Compound & Symmetry & System & Theory & Remark & Result & measured \\
\hline
rhombohedral Be$_3$HgTe$_7$Zn$_3$ & No. 160 & - & r2SCAN & - & harmonic mean of the directional hole effective masses 0.384 m_0 & - \\
trigonal BeCd$_2$Mg$_3$Se$_6$ & No. 156 & - & PBEsol & - & K$_0$ 52 GPa & - \\
monoclinic B$_4$TaV$_3$ & No. 8 & atomic ordering with Imm2 symmetry & SevenNet-l3i5 (machine-learned potential) & - & V/N 10 A^3/atom & - \\
orthorhombic Ag$_2$Pt$_6$Zn & No. 69 & - & r2SCAN+SOC & - & electronic DOS in a window of about ±0.2 eV centered on the Fermi energy 0.778 states/eV per atom & - \\
HfZrSeS5 & Pm & - & optPBE-vdW & doubtful & electron effective mass m* 0.42 m_0 & - \\
cubic CaGaLi$_2$ & No. 225 & - & PET-OMAD-S (machine-learned potential) & - & min. optical phonon freq. at Γ (imag. as negative) 128.9 cm⁻¹ & - \\
orthorhombic NiSi$_4$Ta$_2$V & No. 25 & under 3 GPa pressure & HSE12s & - & electronic DOS in a window of about ±0.2 eV centered on the Fermi energy 0.257 states/eV per atom & - \\
hexagonal NiPu$_2$ & No. 189 & - & PET-OMat-S (machine-learned potential) & not the ground state & formation energy -0.1 eV/atom & - \\
monoclinic GdIn$_4$ & No. 11 & - & PBEsol & - & formation energy -0.3 eV/atom & - \\
tetragonal CaNiO$_2$ & No. 123 & under 8 GPa pressure & r2SCAN & - & unit cell dimension a 3.712 Å; unit-cell parameter c 3.118 Å; D$_{calc}$ 5.055 g/cm^3; mean nearest-neighbour distance 1.998 Å; minimum first-shell distance around Ca 2.424 Å; maximum distance from Ca to its first-shell neighbors 2.424 Å & - \\
C10H6B2F4N4 & C2/m & at 2 GPa & HSE06+D3(BJ) & - & calculated smallest valence-to-conduction band gap at the same k-point 4.965 eV & - \\
chalcopyrite Sb$_2$SnZn & - & -3% (110) biaxial strain & HSEsol+SOC & - & calculated band gap E$_g$ 0.2 eV & unstrained Sb2SnZn (chalcopyrite, I-42d): band gap 0.4 eV \\